Calculated properties

According to LDA, RP-phase Sr2TiO4 with 2 Hf_Ti per 4 f.u. (lowest arrangement found, stress-free, space group P21/c, the ideal Ruddlesden-Popper cell's axes a ≤ b) (remark: the same calculation in PBEsol on the r2SCAN+rVV10 structure missed its lab check) has an optical dielectric constant along the a axis of 4.56, an ion-clamped dielectric constant along b of 4.56 and a c-axis electronic dielectric constant of 4.49.
At the PBEsol level, a (110) superlattice of rutile TiO2 and ZrO2 (3 and 1 cation planes in turn, stress-free, space group Pm, the ideal rutile cell's axes a ≤ b) (remark: the same calculation in PBEsol on the r2SCAN+rVV10 structure missed its lab check; the rutile cell can't hold a distortion that may lower it; functionals give different space groups) shows an optical dielectric constant along the a axis of 6.05, an ion-clamped dielectric constant along b of 6.05 and a c-axis electronic dielectric constant of 7.32.